[HISS] SiO2 on Si0.75Ge0.25(001) strained to Si, Si dangling bond (backed by two Si and one Ge, a centre of the Pb family) with added OH near the interface, 0.9 Å into the Si0.75Ge0.25 from interface 1 (remark: one site in one model; shallow levels aren't counted; a lower structure may be missing; includes a wider rearrangement of the stack): stable charge state across the Si0.75Ge0.25 band gap = 0.00 e
[HSE06] B on Si's site near the interface of pseudomorphic Si0.75Ge0.25 on Si(001), 2.1 Å into the Si0.75Ge0.25 from interface 1, at a site bonded to 4 Si (remark: one site in one model; shallow levels aren't counted): stable charge state across the Si0.75Ge0.25 band gap = -1 e